We ran LAK on r²SCAN geometries on an O atom (bonded to 3 In and 1 Ga at 2.05 to 2.24 Å) in amorphous In-Ga-O with In:Ga = 3:1 (defect-free, melt-quenched sample 5) (remark: such values missed their lab check; a learned potential made the glass) and found that its C_Q(¹⁷O) is 1.45 MHz. When Al_Si–Al_Si in Si-I (M_tot = 1 μ_B at q = -1, M_tot = 0 μ_B at q = -2) is calculated with DD-r²SCAN (remark: the pair isn't bound at some charges), the mass-weighted displacement ΔQ between charge states -1 and -2 is 1.30 amu^½ Å and the ΔR_max between charge states -1 and -2 is 0.09 Å. We ran PBE0-D3(BJ)//ωB97X-D3(BJ) on the gas-phase Co(acac)2···HN(CH₃)₂ reactant complex for protolysis to Co(N(CH₃)₂)(acac) + acetylacetone (quartet; Hacac: acetylacetone (enol), acac: acetylacetonate) (remark: not checked against measurements) and found that its H − H(separated reactants) at 298 K is -50.3 kJ/mol. We ran RPBE-D3//r²SCAN+rVV10 on atomic N adsorbed on fluorinated α-Al2O3(0001), with 5.1 terminal F and 5.1 bridging F per nm² (coverage 0.73 per nm²) (remark: not checked against measurements; a bond of the surface opens) and found that its electronic adsorption energy ΔE_ads, exothermic negative is -0.38 eV and its adsorption energy relative to ½ N₂ is 4.68 eV. We ran r²SCAN+rVV10 on the band of the Ge-H stretch of GeH bonded to three Ge (one mode per cell) beside the reacting site before the step AsH3(g) → AsH2* + H* (at two bonded surface atoms (bare Ge and bare Ge)) on Ge(110) slab with H atoms on the remaining surface sites (A_cell = 1.4 nm²) (remark: not checked against measurements) and found that its absolute IR intensity A per cell (E-field perpendicular to the surface) is 17 km/mol. We ran PBEsol on HSE06 geometries on Al on Ga's site with added H (charge +1; 1.4 Å into the amorphous InGa3Zn2O8 from the interface; nearest its centre are Al at 1.6 Å, H at 1.6 Å and O at 1.8 Å) in a stack of all-amorphous HfO₂-on-InGa₃Zn₂O₈ stack (remark: atoms' shifts narrowly missed their lab check; one small model of the interface) and found that its initial-state O 1s XPS shift produced by the defect at a single atomic site 3.0 Å from its center is 0.01 eV, its initial-state O 1s XPS shift produced by the defect at a single atomic site 3.1 Å from its center is 0.13 eV, its initial-state O 1s XPS shift produced by the defect at a single atomic site 3.3 Å from its center is -0.07 eV, its initial-state Ga 2p XPS shift produced by the defect at a single atomic site 3.4 Å from its center is 0.36 eV, its initial-state O 1s XPS shift produced by the defect at a single atomic site 3.4 Å from its center is 0.43 eV and its initial-state Zn 2p XPS shift produced by the defect at a single atomic site 3.6 Å from its center is 1.17 eV. We ran HSE on Co_Al in tetragonal Al₂SbAs [P-4m2] (chemically ordered alloy, elemental reservoirs (Δμi = 0 for all species)) (remark: a hybrid suits this metal reservoir poorly; not checked against measurements) and found that its formation energy with the Fermi level at midgap is 0.95 eV, its equilibrium charge state for a mid-gap Fermi level is -1 e, its energy of formation for net charge 0 with the electron chemical potential at the VBM is 1.31 eV and its energy of formation for net charge -1 with the electron chemical potential at the VBM is 1.63 eV. We ran RPBE//rev-vdW-DF2 on the reaction Si2Cl6* → 2 SiCl3* on Co/Si-terminated CoSi(100) precovered with 6.8 Cl per nm² (lateral cell area: 1.17 nm²) (remark: the layer rearranges into a higher form than its reference, and a lower one may exist; only an estimate, as no saddle converged) and found that its transition-state level on the energy profile, with the gas-phase reactant as zero is 6.17 eV. When a Si vacancy near the interface of SiO₂ on the (1-100) face of 4H-SiC (site bonded to 3 C + 1 O, 4H-SiC region, 1.1 Å from interface 2) is calculated with r²SCAN (remark: one site in one model; one charge is only metastable; includes a wider rearrangement of the stack; its rebonding leaves an atom further out short of a bond; not converged with the cell's size; the same calculation in HSE06 missed its lab check), the thermodynamic transition level ε(-3/-4) relative to the 4H-SiC valence band maximum is 3.50 eV. We ran RPBE//rev-vdW-DF2 on the reaction AlH3(N(CH3)3)* → AlH3* + N(CH3)3* on Al-terminated θ-CuAl2(001) precovered with 3.3 (Cp) per nm² (1.83 nm² cell) (remark: the barrier may be far too high, as the path may not begin at the reactant's lowest pose; the saddle has no imaginary mode on a rigid slab; the surface itself rearranges; the layer rearranges into a higher form than its reference, and a lower one may exist; the search may have missed a lower arrangement of the layer; any barrier to entering the layer is left out) and found that its transition-state level on the energy profile, with the gas-phase reactant as zero is 1.58 eV. We ran HSE06//r²SCAN+rVV10 on the removal of one surface atom as H2O(g) on bare SrO-terminated tetragonal SrTiO₃(001) after adsorption of 2.5 HCl per nm² (A = 1.21 nm² per surface cell) (remark: not checked against measurements; an upper bound) and found that its energy required for removal at the least strongly held site found, any ligands being taken from the surface is 1.13 eV. When a Hf atom (in Cl4Hf; bonded to 4 Cl, and to 2 S of the surface) of reacted HfCl4 (turned into Cl4H2HfS (with H2S from the slab, on S and Zn)) on zb-ZnS(110) with one H₂S per outermost Zn, 1/3 dissociated into SH + H (adsorbed at an areal density of 0.82/nm²) is calculated with r²SCAN ΔSCF on r²SCAN+rVV10 geometries (remark: its lab check passed, but had no case like this; the surface is metastable, as it has a lower form; its calibration, in a metal, may not carry over; other products may be lower; less sure, as electrons probably drifted into a level that the hole pulls down; less sure for a transition metal in a compound), the binding energy Eb of the hafnium 4f7/2 level with respect to the vacuum level of the surface without adsorbates (calibrated to one measured line) is 22.14 eV. When the Al(CH₃)₂Cl* → Al(CH₃)₂* + Cl* step on RuAl(100) with Al termination and 2.5 EtCp per nm² preadsorbed (lateral cell area: 1.61 nm²) is calculated with rev-vdW-DF2 (remark: this method missed its lab check on clean surfaces' barriers; the saddle has no imaginary mode on a rigid slab; the layer rearranges into a higher form than its reference, and a lower one may exist; the search may have missed a lower arrangement of the layer), the intrinsic activation energy of the surface step, from the adsorbed reactant is 0.37 eV. When W interstitial migration in rutile GeO₂ [P4₂/mnm] (path: the lowest for long-range travel along one line, charge +3) is calculated with HSE (remark: a rival form or path lies close; the supercell may bias an open shell's anisotropy; not checked against measurements), the lowest principal value of the migration dipole tensor, P_saddle − ⟨P_ground⟩ with the ground state averaged over its orientations (positive when it dilates the lattice) is -24.7 eV, the intermediate principal component of the activation elastic dipole, saddle point minus orientation-averaged ground state (positive if it expands the crystal) is -13.4 eV and the largest principal value of the saddle-point elastic dipole tensor relative to the orientationally averaged ground-state dipole tensor (positive for lattice expansion) is 15.5 eV. When I loss from adsorbed CH₃CH₂I to give C₂H₅* and I* on Mo(110) after preadsorption of 2.3 C5H5 per nm² (lateral cell area: 1.75 nm²) is calculated with harmonic transition-state theory on RPBE//rev-vdW-DF2 (remark: any barrier to entering the layer is left out), the log10(sr) at 300 °C, with sr the reactive sticking coefficient without blocking by the layer is -5.2. When F_O–Cl_O in m-ZrO₂ (charge +1, spin 1/2, on the O site with 3 Zr at a mean 2.09 Å and the O site with 3 Zr at a mean 2.09 Å, about C1 symmetry, nucleus: O with 4 Zr at 2.14 to 2.27 Å, 2.17 Å from the atom with the most spin) is calculated with HSE, the oxygen-17 hyperfine interaction tensor eigenvalue closest to zero is -3.78 MHz, the principal component of A(¹⁷O) with the second-largest magnitude is 4.96 MHz, the largest-magnitude principal value of the ¹⁷O hyperfine tensor is 6.88 MHz and the core-polarisation term of the isotropic ¹⁷O HFCC is 0.91 MHz. When the reaction ScCl3* + SiH3* → ScCl2* + SiH3Cl* on Sc/Si-terminated ScSi(010) (axes c < a < b) is calculated with harmonic transition-state theory on RPBE//rev-vdW-DF2 (remark: no saddle was found on the path), the log10(kf/s⁻¹) at 200 °C, per site at unit coverages is -12.5, the log10(kf/s⁻¹) at 300 °C, per site at unit coverages is -8.1, the log10(kf/s⁻¹) at 400 °C, per site at unit coverages is -4.9 and the log10 kb (s⁻¹ per site, unit coverages) at 300 °C is 9.9. We ran PBEsol on HSE06 geometries on W_Hf–Ca_Hf in baddeleyite-type HfO₂ (charge -1, spin 1/2, about C1 symmetry, nucleus: O with 1 W at 1.91 Å, 1 Hf at 2.03 Å and 1 Ca at 2.22 Å, 1.91 Å from the atom with the most spin) (remark: the sign means little, as η is near 1) and found that its quadrupolar coupling constant χ of oxygen-17 is 2.81 MHz. We ran HSE06 on r²SCAN geometries on an In atom (bonded to 6 O; 3.78 Å from the defect) at interstitial H (charge +1; as a hydroxyl; nearest metals In at 2.5 Å, Zn at 2.5 Å, Zn at 2.8 Å, In at 2.9 Å and In at 3.0 Å) in amorphous oxide with a metal composition of In:Ga:Zn = 3:2:1 (remark: such values missed their lab check, which had only other elements; a learned potential made the glass) and found that its QCC C_Q for In-115 is 171 MHz. We ran binary-encounter-Bethe (BEB) theory on G0W0 levels//ωB97X-D3(BJ) on gaseous AlCl3 (name: aluminium trichloride) (remark: not checked against measurements) and found that its σ_ion (total, electron impact, 15 eV) is 1.33 Å², its σ_ion (total, electron impact, 20 eV) is 4.56 Å², its σ_ion (total, electron impact, 30 eV) is 8.73 Å², its σ_ion (total, electron impact, 50 eV) is 11.9 Å², its σ_ion (total, electron impact, 70 eV) is 12.3 Å² and its σ_ion (total, electron impact, 100 eV) is 11.7 Å². We ran r²SCAN on an isolated Ir atom dissolved in borosilicate glass (B/Si = 4/15) (charge state q = +3, electron chemical potential at midgap, average over the cells' most stable sites) (remark: not checked against measurements; the glass is a bond-switching model) and found that its E_sol (ref. bulk Ir) is 12.04 eV and its solution energy referenced to the isolated Ir atom is 4.94 eV. We ran r²SCAN on hexagonal BeO [P6₃mc] (wurtzite-type, sheared along [-12-10] on (10-10) with the remaining stresses relaxed to zero) and found that its lowest phonon frequency at 24.5% shear strain (small-supercell wavevectors, translational modes excluded, negative if imaginary) is 6.31 THz. When Ta_Hf–C_O in HfZrO₄ [Pc] (ordered alloy, lowest-energy configuration for each charge state) is calculated with HSE (remark: not checked against measurements), the ΔE^f (q = +3, EF = Ev, hydrostatic, ΔV/V0 = -1.5%) is 86 meV, the ΔE^f (q = +3, EF = Ev, hydrostatic, ΔV/V0 = +1.5%) is -105 meV, the strain-induced shift in formation energy under -2% in-plane biaxial strain on (001), q = +3, EF = E_VBM is 178 meV, the strain-induced shift in formation energy under +2% in-plane biaxial strain on (001), q = +3, EF = E_VBM is -257 meV, the formation energy relative to the unstrained crystal at -1% strain under [100] uniaxial stress, charge +3, Fermi energy at the valence band edge is 52 meV and the formation energy relative to the unstrained crystal at +1% strain under [100] uniaxial stress, charge +3, Fermi energy at the valence band edge is -54 meV. We ran HSE06 on r²SCAN geometries on a Ga atom (with a share of the trapped electrons; neighbours O at 1.89, 1.89 and 1.94 Å; nearest metal Ga at 2.43 Å; 1.22 Å from the defect) at an O vacancy holding one H (charge -1; as H on metal; the missing O was bonded to 3 Ga; nearest metals Ga at 1.2 Å, Ga at 1.8 Å, Ga at 2.8 Å, Ga at 2.9 Å and Zn at 3.5 Å) in amorphous Ga-Zn-O with Ga:Zn = 2:1 (remark: such values missed their lab check; a learned potential made the glass; metals trap two of the electrons) and found that its C_Q(⁷¹Ga) is 17.5 MHz and its quadrupole asymmetry parameter η is 0.72.